Simulation summary

compound & system & theory & remark & segregation energy from a substitutional site in bulk Cu (negative if bound) (most stable site) [eV] \\
\hline
Ag segregant at the O-terminated Cu(111)/α-Al$_2$O$_3$(0001) coincidence interface & one solute atom per 0.72 nm², with Al$_2$O$_3$ strained -4.2% and -4.2% to fit a 13:4 surface-cell match at 13.9° rotation & GGA-PBEsol & not checked against measurements; an idealized interface, with no sites tried inside the Al2O3 & -0.10 \\